Crystal	Symmetry	System	Theory	Spin-up minus spin-down electron count in the atom's Voronoi cell [electrons]
diamond cubic Si	Fd-3m	Pt on Si's site, charge +1, spin 1/2, about C3v symmetry, nucleus: Si with 4 Si at 2.35 to 2.37 Å, 7.79 Å from the atom with the most spin, mean of 3 alike	PBEsol on HSE06 geometries	0.016